Computed values

WC predicts that the neutral carbon vacancy (VC) (4-fold site) in Al$_{3}$InC$_{3}$ (No. 187) (28-atom cell) has a density of states within about 0.4 eV of the Fermi energy of 0.192 states/eV per atom.

MACE-MPA-0 (machine-learned potential) predicts that W3MoTe2Se6 (Pm) (remark: doubtful: it includes the strain energy of another functional's geometry) has a W$_{3}$MoTe$_{8}$–W$_{3}$MoSe$_{8}$ mixing energy (Pm endmembers as reference) of -14.84 meV atom⁻¹.

LDA gives Sn substituting for In in InAl3PAs3 (Cm) (1 in 4) a calculated maximum gap around the Fermi energy of 1.005 eV and a calculated ε(lowest unoccupied) − ε(highest occupied) of 0.000 eV.

EAM (force field) predicts that the NiFe(11$\bar{2}$0) surface (No. 187) (8.8 Å film) has a surface energy σ of 1.9 J m-2.